In₅Al₂N₃As₄ (space group R3m, No. 160), zinc dopant on an indium site (Zn_{In}) (site 5 of 5), substitution level 1/15
functional: PET-MAD-S 1.6 (machine-learned potential)
substitutional energy: -0.12 eV

Zr₆Sn₂O (space group P4/mnc, No. 128), hafnium dopant on a zirconium site (Hf_{Zr}) (13-fold site), substitution level 1/24
functional: r2SCAN meta-GGA
substitutional energy: 0.33 eV

CaMg₄Rh (space group Pmma, No. 51), silver dopant on a magnesium site (Ag_{Mg}) (6-fold site), substitution level 1/16
functional: HSE06 hybrid DFT
substitutional energy: 0.10 eV

YSi₂ (space group P6/mmm, No. 191), germanium dopant on a silicon site (Ge_{Si}), substitution level 1/16
functional: HSE06 hybrid DFT
remark: doubtful: it includes the strain energy of another functional's geometry
substitutional energy: 0.17 eV